First-principles data

* bare Ir(111) substrate, ordered monolayer of the carboxylic acid C19H38O2 (R-COOH → RCOO* + ½ H2, R = octadecyl), 3.93 molecules per square nanometre, with 1 in the computational cell: rev-vdW-DF2 number of gauche bonds in the tails 0 per cell, mean number of bonds to the surface 2 per molecule, mean bond length from the molecule's O to the surface's Ir 2.12 Å
* solid Ga2(C7H13N2)2(Me)4 (C7H13N2 has SMILES CC(C)[N-]C1=NCCC1), molecular crystal, space group P21/c, Z = 2 in the primitive cell, hypothetical structure based on the Al analogue: r²SCAN-D4//rev-vdW-DF2 (remark: the same calculation in rev-vdW-DF2 missed its lab check on differences between like compounds; melting and decomposition are ignored; this method overstates metal-organics' vapor pressures, on average over tenfold) log10 of the vapor pressure in Pa (25 °C) -0.7, log10 of the vapor pressure in Pa (75 °C) 2.1, log10 of the vapor pressure in Pa (125 °C) 4.1, sublimation temperature at a vapor pressure of 1 Torr 349 K
* orthorhombic NiSi (nickel silicide) (No. 62), vacancy-assisted molybdenum migration, at a Ni lattice site with a paired Ni vacancy, cell axes ordered b < a < c: DFT-r2SCAN (remark: this method missed its lab check) activation energy of diffusion at a fixed vacancy concentration 1.91 eV
* dissociation of SiI₃N(C(CH₃)(NCH(CH₃)₂))(CH(CH₃)₂)* into SiI₂N(C(CH₃)(NCH(CH₃)₂))(CH(CH₃)₂)* and I* on Ni-terminated δ-Ni₂Si(100) (b < a < c setting): harmonic transition-state theory on rev-vdW-DF2 (remark: this method missed its lab check on barriers; further bonds break past the saddle) log10 of the backward rate constant in s⁻¹ (300 °C, per site at unit coverages) -6.7, log10 of the reaction probability per collision from the gas (300 °C) 0.0
* clean ruthenium (0001) surface, reaction HfCp(NMe2)3 → C11H22HfN3* + H* (by C-H scission; HfCp(NMe2)3 = (cyclopentadienyl)tris(dimethylamido)hafnium) at a full inhibitor layer of hexanethiol (bound by HexSH → C6H13S* + ½ H2; 5.7 per nm²), 1.57 nm² supercell: r²SCAN+rVV10 (remark: not checked against measurements; from a constrained structure, not a true saddle; the inhibitors move aside, over an unknown barrier) transition-state energy (relative to the separated reactants) 6.85 eV, activation barrier (from the adsorbed state) 7.33 eV, shift of the transition-state energy by the inhibitor (inhibited less uninhibited surface, each at its best site) 9.91 eV
* gaseous WCl5(AsH3): PBE0-D3(BJ) dipole moment 4.58 D, HOMO energy -6.70 eV, calculated HOMO-LUMO gap 2.42 eV, zero-point energy 82.5 kJ/mol, standard entropy at 298 K 490 J/(mol K), harmonic wavenumber of the strongest infrared band 353 cm-1
* α-cristobalite SiO2(101) with 4.9 single silanols per nm², ordered monolayer of the silanetriol C8H20O3Si (O-H* + R-Si(OH)3 → O-Si(OH)2R* + H2O, R = octyl), 2.45 molecules per nm², 1 per cell: optB88-vdW on rev-vdW-DF2 geometries (remark: this kind of calculation missed its lab check; such changes were mostly too negative; the silanes aren't cross-linked) change in work function on coating (the step in the vacuum level, with no band bending) -0.03 eV
* AlN(101̄0) with 1 ML NH₂ atop surface Al and 1 ML H atop surface N (one per site), band of the N-H stretch of weakly hydrogen-bonded NH bonded to three Al (one mode per cell) at the reacting site before the step N-H* + MoO2Cl2 → N-MoO2Cl* + HCl, cell area 0.9 nm²: DFT-PBEsol (remark: not checked against measurements; rough, from few k-points) infrared intensity (per cell, summed over both in-plane directions) 280 km/mol
* RuI₂* on mixed Ru/Si-terminated RuSi(110) (CsCl structure): RPBE//rev-vdW-DF2 (remark: the same calculation in rev-vdW-DF2 missed its lab check) formation energy (against Ru(s), HI(g) and H2(g)) -1.34 eV
* Br_Ni defect 3.8 Å beneath the Si-terminated (111) surface of NiSi₂, bromine relaxes away from the ideal site: rev-vdW-DF2 height of Br above the clean surface's top atoms -2.72 Å, displacement of Br from the lattice site 1.25 Å, distance from Br to the nearest Si 2.32 Å, Bader charge of Br -0.75 e, largest displacement of a host atom 1.03 Å
* amorphous In-Ga-Zn oxide (In:Ga:Zn = 5:1:6), Zn atom (bonded to 6 O; to 5 O without the defect; 3.54 Å from the defect) at an O vacancy (charge 0; the missing O was bonded to 2 In, 1 Ga and 1 Zn; nearest metals Ga at 1.6 Å, In at 1.8 Å, Zn at 2.3 Å, In at 2.7 Å and In at 3.5 Å): DFT-r2SCAN (remark: not checked against measurements; a learned potential made the glass; with the core hole its sign may differ) initial-state Zn 1s binding-energy shift (relative to its element's mean in the defect-free film) -0.24 eV, initial-state Zn 1s binding-energy shift (relative to the same atom without the defect) -0.05 eV
* clean tungsten (110) surface, reaction MoCl5 → MoCl4* + Cl* at a full inhibitor layer of benzotriazole (bound by benzotriazole → C6H5N3*; 2.0 per nm²), less one molecule per cell,, 1.48 nm² supercell: r²SCAN+rVV10 (remark: not checked against measurements) transition-state energy (relative to the separated reactants) -6.47 eV, activation barrier (from the adsorbed state) 0.30 eV, shift of the transition-state energy by the inhibitor (inhibited less uninhibited surface, each at its best site) 0.29 eV, reaction energy (from the separated reactants to the adsorbed products) -6.62 eV
* HfBr₄ adsorbed on the amorphous HfO₂ surface carrying 6.7 OH per square nanometre, associative (non-dissociative) adsorption at 0.84 nm⁻²: ωB97M-V//r²SCAN+rVV10 (remark: not checked against measurements; one small patch, and a learned potential made the glass) adsorption energy (negative if bound) -3.07 eV
* gaseous ScH2, name: scandium dihydride: ωB97X-D3(BJ) Hirshfeld charge on the Sc atom 0.49 e, Hirshfeld charge on each H atom -0.25 e, Hirshfeld spin population on the Sc atom 1.00, Hirshfeld spin population on each H atom 0.00
* amorphous-phase InGaZnO₄, O atom (bonded to 1 In, 1 Ga and 1 Zn; to 2 In and 1 Ga without the defect; 3.33 Å from the defect) at interstitial H (charge -1; as a hydroxyl; nearest metals Ga at 2.4 Å, In at 2.6 Å, Ga at 2.7 Å, Zn at 2.8 Å and In at 3.3 Å): DFT-r2SCAN (remark: not checked against measurements; a learned potential made the glass; it may ionize in a larger cell; metals trap two of the electrons, and in HSE06 such forms are almost never as stable as charge +1; without the cell's charged background, about 0.2 eV higher per unit of positive charge; with the core hole its sign may differ) initial-state O 1s binding-energy shift (relative to its element's mean in the defect-free film) 0.02 eV, initial-state O 1s binding-energy shift (relative to the same atom without the defect) -0.24 eV
* Al₃Sc intermetallic, large island of monatomic height on the (111) surface, L12 structure, unreconstructed, Wulff shape at 0 K from the A step (close-packed, with a square microfacet), the B step (close-packed, with a triangular microfacet) and the open step along [11-2]: LDA on rescaled PBEsol geometries (remark: the same calculation in r2SCAN+rVV10 missed its lab check) ratio of the island's greatest width to its least 1.15, share of the island's perimeter (taken by the A step) 56 %, share of the island's perimeter (taken by the B step) 44 %, share of the island's perimeter (taken by the open step along [11-2]) 0.0 %
* wurtzite Ga₀.₇₅Sc₀.₂₅N containing 8.33 at.% aluminum relative to total cations, fully relaxed Ga₃₂Sc₁₂Al₄N₄₈ supercell, one special quasi-random structure: r²SCAN+rVV10 effective coordination number of Ga 4.0, mean bond length of Ga 1.955 Å, effective coordination number of Al 4.0, mean bond length of Al 1.905 Å, effective coordination number of Sc 4.0, mean bond length of Sc 2.075 Å
* GaSb (F-43m), intrinsic stacking fault on (111), under 3% compressive strain along the plane's normal, counting the work against that constant stress: LDA on r²SCAN geometries (remark: not checked against measurements) fault energy 61.5 mJ/m²
* gas-phase reaction HF + Si(NH2)4 → NH3 + SiF(NH2)3, second reactant: a molecular model of an amino group; surface modeled: silicon nitride: transition-state theory with Eckart tunneling on ωB97M-V//ωB97X-D3(BJ) (remark: not checked against measurements; part of the path wasn't followed, so the barrier may be higher; overstated, as the saddle lies below the reactants) log10 of the rate constant in cm³ molecule⁻¹ s⁻¹ (100 °C, high-pressure limit) -13.7, log10 of the rate constant in cm³ molecule⁻¹ s⁻¹ (200 °C, high-pressure limit) -13.6, log10 of the rate constant in cm³ molecule⁻¹ s⁻¹ (300 °C, high-pressure limit) -13.5, log10 of the rate constant in cm³ molecule⁻¹ s⁻¹ (400 °C, high-pressure limit) -13.5
* α-Si₃N₄ (No. 159), interstitial magnesium atom: DFT-HSE06 distance from the Mg atom to its nearest neighbour, N (charge +2) 2.22 Å, distance from the Mg atom to its nearest neighbour, N (charge 0) 2.24 Å
* vitreous Si₂N₂O, reaction Si-N + NH3 → Si-NH2 + H-N of one molecule with one Si-N bond, for one typical Si–N bond of length 1.69 Å, Si bound to 1 O and 3 N, departing N bound to 3 Si, Si–N–Si angles of 90° and 156° to this bond: r²SCAN+rVV10 (remark: barely checked against measurements; a learned potential made the glass; probably about 0.2 eV too low, to judge by coupled cluster on molecules; the attacked bond doesn't fully break; a higher saddle may lie on the way) transition-state energy (relative to the free gas and the empty glass) 2.43 eV, activation barrier (from the molecule's lowest state beside the bond) 1.51 eV
* monoclinic ordered Ga₀.₁₂₅Al₀.₈₇₅N (No. 8), substitutional sulfur impurity at the nitrogen site, chemically ordered alloy, 4b site, 4 Al neighbors, mean bond length 1.89 Å: DFT-HSE06 distance from the S atom to its nearest neighbour, Al (charge +1) 2.21 Å, displacement of the S atom from the lattice site (charge +1) 0.05 Å, distance from the S atom to its nearest neighbour, Al (charge 0) 2.22 Å, displacement of the S atom from the lattice site (charge 0) 0.10 Å
* SiOₓ (amorphous, x = 1.75, cell formula Si₄₀O₇₀), reaction Si-Si + HF → Si-F + H-Si of one molecule with one Si-Si bond, arithmetic mean across 3 typical bonds: r²SCAN+rVV10 (remark: this method missed its lab check on reaction energies; the glass is a bond-switching model; many such bonds gave no path) reaction energy (from the free gas and the empty glass, negative if favourable) -0.95 eV
* trigonal Ti₃O (titanium oxide) (No. 149), DFT-r2SCAN optimised crystal structure: LAK mean Fermi velocity 1.69 ×10⁵ m/s
* amorphous In-Ga-Zn-O (In:Ga:Zn = 10:1:1), In atom (bonded to 5 O; 2.86 Å from the defect) at an O vacancy (charge +2; the missing O was bonded to 3 In; nearest metals In at 2.4 Å, In at 2.6 Å, In at 2.9 Å, In at 2.9 Å and Zn at 3.2 Å): LAK on r²SCAN geometries (remark: such values missed their lab check, which had only other elements; a learned potential made the glass) quadrupole coupling C_Q of ¹¹⁵In 128 MHz
* the gas-phase reaction Ti(nPr)(OMe)3 → TiH(OMe)3 + propene: CCSD(T)//PBE0-D3(BJ) (remark: not checked against measurements) activation enthalpy at 298 K (one step) 141.9 kJ/mol
* the gas-phase reaction Co(hfac)2 → Co(hfac) + hfac, hfac: hexafluoroacetylacetonato: PBE0-D3(BJ) (remark: not checked against measurements) bond dissociation enthalpy at 298 K 451.9 kJ/mol, reaction entropy at 298 K and 1 bar 218 J/(mol K)
* amorphous Ga2O3, O atom (neighbours Ga at 1.86 Å (which has 4 O), Ga at 1.88 Å (5 O), Ga at 2.00 Å (6 O); H at 2.19 Å; 2.19 Å from the defect) at an O vacancy holding two H (charge 0; as two H on metals; the missing O was bonded to 4 Ga; nearest metals Ga at 1.8 Å, Ga at 2.1 Å, Ga at 2.2 Å, Ga at 2.3 Å and Ga at 3.2 Å): LAK ΔSCF on r²SCAN geometries (remark: not checked against measurements; a learned potential made the glass) core-level O 1s binding-energy shift (relative to its element's mean in the defect-free film) -0.11 eV
* CoSi₂ (cobalt silicide), B-steps, running along a close-packed direction with triangular microfacets, on the (111) surface, fluorite phase, monolayer step from vicinal (110), unreconstructed 4.3 Å terraces topped by an intact Si-Co-Si triple layer, edge termination ranked second in stability by PBEsol at the middle of the chemical potential range, its most undercoordinated atom Si with 3 neighbors, 1 extra Si per repeat unit beyond bulk and terraces: DFT-PBEsol lowering of the step energy by relaxation (per period) 105 meV, number of missing neighbours per period (within 2.76 Å, beyond the terraces') 5.33, step period 3.76 Å, step height 3.07 Å
* 4-layer stack of InSe in AbbA BaaB AbbA BaaB stacking, bottom-up stacking notation, uppercase anions: HSE06 on r²SCAN+rVV10 geometries (remark: not checked against measurements) mean electrostatic potential at layer 2's atoms minus layer 1's (from the bottom) 12.6 mV, mean electrostatic potential at layer 3's atoms minus layer 2's (from the bottom) 0.0 mV, mean electrostatic potential at layer 4's atoms minus layer 3's (from the bottom) -12.6 mV
* amorphous Ga-Zn-O with Ga:Zn = 1:2, O atom (neighbours Ga at 1.79 Å (which has 3 O), Zn at 1.94 Å (4 O), Zn at 1.97 Å (4 O); 2.81 Å from the defect) at an O vacancy (charge +1; the missing O was bonded to 1 Ga and 3 Zn; nearest metals Ga at 1.6 Å, Zn at 2.0 Å, Zn at 2.2 Å, Zn at 2.3 Å and Zn at 3.2 Å): HSE06 on r²SCAN geometries (remark: a learned potential made the glass; this form is never the stable one in HSE06) net s spin on the atom (in its PAW sphere) 0.004 electrons, net p spin on the atom (in its PAW sphere) 0.074 electrons
* W at the Σ17 (530)[001] STGB in bcc Mo, solute at the Mo site with the most free volume, 1 atom per 0.87 nm²: DFT-r2SCAN (remark: this method missed its lab check) segregation energy from a substitutional site in bulk Mo (negative if bound) 0.12 eV